Calculated properties

Q: What does r2SCAN meta-GGA give for monoclinic CaLaY₂Te₄ (space group #10)?
A: The shortest Y–X distance (X in the first shell) is 3.077 Å and the largest Y–ligand distance in the first coordination shell is 3.134 Å.

Task: estimate the DD-r2SCANH result for hexagonal Bi₂CN₂O₂ (space group #194).
Answer: theoretical E_g 3.1 eV

Q: What does rev-vdW-DF2 give for monoclinic Bi₄STe₅ (space group #8)?
A: The CBM effective mass is 0.14 mₑ.

Q: What does r2SCAN meta-GGA give for VCrC (space group P-31m)?
A: The mean density of states in a window of roughly ±0.4 eV centred on E_F is 0.687 states/eV per atom.